DFT results

Q: What does rev-vdW-DF2 give for monoclinic HfSnP2I2 [No. 6]?
A: The electronic density of states near the Fermi level (within about 0.2 eV) is 0.366 states/eV per atom.

Q: What does GGA-PBEsol give for orthorhombic Mn3Ru3Ge2 [No. 38]?
A: The electronic density of states near the Fermi level (within about 0.2 eV) is 0.945 states/eV per atom, the spin polarization near EF is -8.04 % and the maximum spin magnetic moment on a single atom is 2.483 Bohr magnetons.

Q: What does r²SCAN give for rhombohedral HgZnSe2 [No. 166]?
A: The electronic density of states near the Fermi level (within about 0.2 eV) is 0.341 states/eV per atom.

Q: What does r²SCAN give for orthorhombic AuGa3 [No. 38]?
A: The electronic density of states near the Fermi level (within about 0.2 eV) is 0.329 states/eV per atom and the Fermi-surface average of vF is 11.05 10⁵ m/s.

Q: What does GGA-PBEsol give for fcc Al?
A: The electronic density of states near the Fermi level (within about 0.2 eV) is 0.385 states/eV per atom, the Fermi-surface average of vF is 14.93 10⁵ m/s, the arithmetic mean of the Voigt and Reuss shear moduli is 35.02 GPa, the VRH-averaged elastic modulus E is 92.06 GPa, the ΔE vs. HCP is -35.98 meV/atom and the Poisson's ratio (Hill) is 0.315.
Measurements on Al (Fm-3m) find a shear modulus of 26.2 GPa (high purity, annealed), a Young's modulus of 70 GPa (bulk) and a Poisson's ratio of 0.33 (fcc).

Task: estimate the r²SCAN result for cubic Sb [No. 221].
Answer: electronic density of states near the Fermi level (within about 0.2 eV) 0.453 states/eV per atom and Fermi-surface average of vF 16.40 10⁵ m/s

Q: What does rSCAN give for monoclinic Ir2Pt2GeSi3 [No. 6]?
A: The electronic density of states near the Fermi level (within about 0.2 eV) is 0.139 states/eV per atom.

Q: What does optB88-vdW give for monoclinic PdNiGeSi [No. 11]?
A: The electronic density of states near the Fermi level (within about 0.2 eV) is 0.361 states/eV per atom.

Task: estimate the GGA-PBE result for Ti3Co3GeSi2 [P-62m] (+2% uniaxial strain along [1-100], other dimensions held).
Answer: electronic density of states near the Fermi level (within about 0.2 eV) 0.791 states/eV per atom, spin polarization near EF 3.38 %, maximum spin magnetic moment on a single atom 0.135 Bohr magnetons, strain energy per atom 4.443 meV/atom and σ (uniaxial, tension positive) 5.337 GPa

Q: What does GGA-PBE give for orthorhombic IrMoO5 [No. 38] (under biaxial strain of +1.5% in the (001) plane)?
A: The electronic density of states near the Fermi level (within about 0.2 eV) is 0.302 states/eV per atom and the average in-plane stress (tensile positive) is 7.272 GPa.

Q: What does LDA give for Pd2ScHg [Fm-3m]?
A: The electronic density of states near the Fermi level (within about 0.2 eV) is 0.602 states/eV per atom.

Task: estimate the LDA result for L12 MnNi3.
Answer: electronic density of states near the Fermi level (within about 0.2 eV) 1.037 states/eV per atom, Fermi-surface average of vF 2.626 10⁵ m/s, spin polarization near EF -3.66 % and maximum spin magnetic moment on a single atom 3.426 Bohr magnetons
Experiment gives it an ordered moment of 3.18 μB (for Mn, ordered alloy, average Mn moment).

Q: What does GGA-PBE give for trigonal Hf2ZrC2N [No. 156] (under biaxial strain of -1.2% in the (0001) plane)?
A: The electronic density of states near the Fermi level (within about 0.2 eV) is 0.168 states/eV per atom, the strain energy per atom is 6.369 meV/atom and the average in-plane stress (tensile positive) is -6.836 GPa.

Q: What does revPBE give for RuCoPdNi [Pmmm] (+3% biaxial strain in the (001) plane)?
A: The electronic density of states near the Fermi level (within about 0.2 eV) is 1.267 states/eV per atom, the spin polarization near EF is -30.78 % and the maximum spin magnetic moment on a single atom is 1.926 Bohr magnetons.

Q: What does GGA-PBE give for hexagonal Nb2GeAs [No. 194]?
A: The electronic density of states near the Fermi level (within about 0.2 eV) is 0.544 states/eV per atom.

Q: What does GGA-PBE give for AlB2P2As [P3m1]?
A: The electronic density of states near the Fermi level (within about 0.2 eV) is 0.224 states/eV per atom.